Q: What does AM05 give for TiPdNiGa in #216 (on the lattice of TiPdNiAl)?
A: The DOS near EF (about ±0.2 eV) is 0.833 states/eV per atom, the mean carrier speed at the Fermi energy is 2.777 10⁵ m/s and the max. atomic spin moment ms is 0.000 μB.

Task: estimate the r2SCAN+SOC result for CaAgIn2 in #63 (remark: doubtful: it includes the strain energy of another functional's geometry).
Answer: E_f -0.44 eV per atom

Q: What does DFT-PBEsol give for In3GaN2As2 in #8 (+0.5% biaxial strain in the (010) plane)?
A: The strain-induced change in total energy is 0.532 meV per atom and the average in-plane normal stress (+ tensile, − compressive) is 0.862 GPa.

Q: What does CHGNet 0.3.0 (machine-learned potential) give for FeTaF6 in #225 (+1% uniaxial strain along [001])?
A: The lowest zone-center optical phonon frequency (negative if imaginary) is -59.94 1/cm.

Q: What does DFT-r2SCAN give for Ge2BiSbSe5 in #8?
A: The V/N is 27.6 Å³/atom.

Q: What does DFT-r2SCAN give for VCrPt4 in Pmmm (+3% uniaxial strain along [010], other dimensions held) (remark: doubtful)?
A: The net magnetic moment μ is 0.26 Bohr magnetons per atom.

Task: estimate the MACE-MPA-0 (machine-learned potential) result for K2NbRuO6 in #123.
Answer: lowest zone-center optical phonon frequency (negative if imaginary) 19.28 1/cm

Q: What does DFT-HSE06 give for Zr4CN3 in #166?
A: The computed energy band gap is 0.00 eV.

Q: What does DD-RSH-CAM give for La3NOSeS in #8?
A: The computed energy band gap is 3.20 eV.

Q: What does DFT-r2SCAN give for MgCd2HgTe4 in #10?
A: The DOS near EF (about ±0.2 eV) is 0.251 states/eV per atom.

Q: What does DFT-PBEsol give for InGa3Sb2As2 in #160?
A: The bulk elastic modulus is 56 GPa.

Task: estimate the mBJ result for NaLi2YP2 in #164.
Answer: hole conductivity effective mass (directional harmonic mean) 0.394 m_e

Task: estimate the DFT-r2SCAN result for CaCo2As2 in #164.
Answer: E_f -0.51 eV per atom

Q: What does r2SCAN+D3(BJ) give for Al2Te5 in #36 (+2% biaxial strain in the (001) plane)?
A: The computed direct gap Eg,dir is 1.324 eV.

Task: estimate the DFT-r2SCAN result for Ga5As2Sb3 in I-4m2.
Answer: lowest zone-center optical phonon frequency (negative if imaginary) 49.45 1/cm, lattice thermal conductivity at 300 K, averaged over x, y and z 19.07 W m⁻¹ K⁻¹, in-plane (⊥ c) lattice thermal conductivity at 300 K 21.50 W m⁻¹ K⁻¹ and average κL at 300 K (isotopically pure) 19.44 W m⁻¹ K⁻¹

Task: estimate the PBEsol+SOC result for Mn3Mo in #71 (-2.4% biaxial strain in the (001) plane).
Answer: net magnetic moment μ 0.76 Bohr magnetons per atom

Q: What does DFT-PBEsol give for Cu6SnWSeS7 in #160?
A: The E_f is -0.41 eV per atom.

Task: estimate the DFT-r2SCAN result for ordered ZnS0.8Te0.2 in #160 (at 3 GPa).
Answer: lowest zone-center optical phonon frequency (negative if imaginary) 35.85 1/cm

Task: estimate the PBEsol+U result for wurtzite ZnO (-3% biaxial strain in the (10-10) plane, other dimensions held).
Answer: strain-induced change in total energy 23.16 meV per atom and average in-plane normal stress (+ tensile, − compressive) -11.31 GPa

Task: estimate the DFT-PBEsol result for NaLiS in #129.
Answer: E_f -1.24 eV per atom

Task: estimate the DFT-r2SCAN result for Ca2Pb3O8 in #12 (remark: without LO-TO splitting).
Answer: top zone-centre optical mode 555 1/cm

Q: What does DFT-r2SCAN give for Mo3TiV2C6 in #156?
A: The DOS near EF (about ±0.4 eV) is 0.522 states/eV per atom.

Q: What does DFT-HSE06 give for KRb3Sr4Bi2As2 in Imm2?
A: The highest Gamma-point phonon wavenumber of the calculated cell is 156.9 1/cm and the mixing energy relative to KRb3Sr4Bi4 and KRb3Sr4As4 in the I4mm structure is 8.103 meV per atom.

Q: What does DFT-HSE06 give for FeCd2 in #63 (on the lattice of FeZn2)?
A: The net magnetic moment μ is 0.88 Bohr magnetons per atom.